{"compound": "individual Os atom on the (0001) surface of Hf", "method": "DFT (PBEsol)", "distance to the nearest Hf atom (at its lowest site) [Å]": 2.48, "height above the clean surface's outermost atom (at its lowest site) [Å]": 1.73, "magnitude of its Hirshfeld spin moment (at its lowest site) [μB]": 0.00}